DFT results

| Formula | Space group | Method | Bulk modulus B_0 [GPa] |
|---|---|---|---|
| SrPdZn | P-6m2 | PET-OMat-S (machine-learned potential) | 47 |
| Ti3AlN2 MAX phase | - | DFT-PBEsol | 190 |
| Ti2V2C3 | I4/mmm | PET-OMat-S (machine-learned potential) | 232 |
| Cu3TaS3Se | R3m | PET-MAD-S 1.6 (machine-learned potential) | 39 |
| Hg2GeSiSb4 | I-4 | DFT-PBEsol | 50 |
| MgCdGe2Bi4 | I-4 | PET-OMat-S (machine-learned potential) | 33 |
| ScHfCo4 | F-43m | PET-OMat-S (machine-learned potential) | 149 |
| Be3N2 | P63/mmc | DFT-PBEsol | 217 |
| LiInC | F-43m | DFT-PBEsol | 101 |
| YLuCo4Ge4 | Cmmm | HISS | 152 |
| TaNiGa | F-43m | optB88-vdW | 168 |
| ScInN2 | P4/nmm | DFT (LDA) | 210 |
| ZrCuAl2 | P4/mmm | PET-MAD-S 1.6 (machine-learned potential) | 106 |
| BaCu2P4 | I4/mmm | DFT-HSE06 | 79 |
| Pt6AgSb | Fm-3m | PET-OMat-S (machine-learned potential) | 190 |
| LiScRhSb | F-43m | PET-MAD-S 1.6 (machine-learned potential) | 104 |